Computed values

* La-Rh-Al compound La2RhAl3 (P63/mmc, #194), (10-11)-oriented surface, outermost layer a half layer of Rh, subsurface 2 Al: DFT-r2SCAN direction-averaged surface stress (tensile positive) 1.7 N/m
* Ca-Mg-Rh compound CaMg2Rh (Pnma, #62), (100)-oriented surface, outermost layer 2 Mg, subsurface Rh: DFT-r2SCAN direction-averaged surface stress (tensile positive) 0.4 N/m
* Co4Ga3Al (P4/mmm), (110) surface, ending in Co4Ga3Al over Co4Ga3Al: DFT-r2SCAN direction-averaged surface stress (tensile positive) 3.0 N/m
* Sc-Ni-Rh-Sn compound Sc3Ni2RhSn3 (P-62m, #189), (10-10)-oriented surface, outermost layer a half layer of ScRhSn, subsurface Sn: DFT-r2SCAN direction-averaged surface stress (tensile positive) 1.2 N/m